Crystal & Case & Theory & Remark & Ru 3d5/2 BE (vs. E$_{F}$, one-point calibration to experiment) [eV] & Ru 3d5/2 core-level shift with respect to the substrate line [eV] \\
\hline
Ru(0001), with a full layer of H in fcc hollows & surface Ru atom (bonded to 2 H and 9 Ru; level with the adsorbate-free surface's top heavy atom; one of 3 alike) beside reacted Ta(NMe2)5 (turned into C10H31N5Ta (with H from the slab, with no bond to the surface)), coverage 0.99 per nm² & PBEsol ΔSCF on r2SCAN+rVV10 geometries & its lab check passed, but had no case like this; other products may be lower & 279.72 & -0.27 \\